all-amorphous Al₂O₃-on-InGa₃Zn₂O₈ stack, Al atom (bonded to 6 O at 1.86 to 2.07 Å; 4.0 Å into the amorphous Al2O3 from the interface) in a stack | PBEsol ΔSCF on HSE06 geometries (remark: atoms' shifts narrowly missed their lab check; one small model of the interface; the frozen core made Al's shifts 12% off in test molecules) | core-level Al 2p binding-energy shift (relative to the mean line inside the amorphous Al2O3) 0.05 eV | initial-state part of the Al 2p shift (relative to the mean line inside the amorphous Al2O3) 0.11 eV | final-state (screening) part of the Al 2p shift (relative to the mean line inside the amorphous Al2O3) -0.06 eV
all-amorphous Al₂O₃-on-Si₃N₄ stack, Al atom (bonded to 3 O at 1.82 to 1.98 Å and 2 N at 1.82 to 2.10 Å; 0.5 Å into the amorphous Si3N4 from the interface) in a stack | PBEsol ΔSCF on HSE06 geometries (remark: atoms' shifts narrowly missed their lab check; one small model of the interface; the frozen core made Al's shifts 12% off in test molecules; the band offset between the layers probably has the wrong sign) | core-level Al 2p binding-energy shift (relative to the mean line inside the amorphous Al2O3) -0.15 eV | initial-state part of the Al 2p shift (relative to the mean line inside the amorphous Al2O3) 0.22 eV | final-state (screening) part of the Al 2p shift (relative to the mean line inside the amorphous Al2O3) -0.37 eV
amorphous Al2O3 on amorphous SiO2, Al atom (bonded to 4 O at 1.71 to 1.86 Å; 2.3 Å from the defect's centre; 2.8 Å into the amorphous Al2O3 from the interface) at interstitial H (charge +1; 4.0 Å into the amorphous Al2O3 from the interface) in a stack | HSE06 ΔSCF (remark: atoms' shifts narrowly missed their lab check; one small model of the interface; the frozen core made Al's shifts 12% off in test molecules) | core-level Al 2p binding-energy shift (relative to the same atom without the defect) 1.48 eV
all-amorphous ZrO₂-on-Al₂O₃ stack, Al atom (bonded to 1 H at 1.61 Å and 4 O at 1.79 to 1.96 Å; bonded to the added H; 1.1 Å into the amorphous Al2O3 from the interface) at interstitial H (charge -1; 2.0 Å into the amorphous Al2O3 from the interface) in a stack | PBEsol ΔSCF on HSE06 geometries (remark: atoms' shifts narrowly missed their lab check; one small model of the interface; includes a wider rearrangement of the stack; the frozen core made Al's shifts 12% off in test molecules) | core-level Al 2p binding-energy shift (relative to the same atom without the defect) -0.97 eV | initial-state part of the Al 2p shift (relative to the same atom without the defect) -0.85 eV | final-state (screening) part of the Al 2p shift (relative to the same atom without the defect) -0.12 eV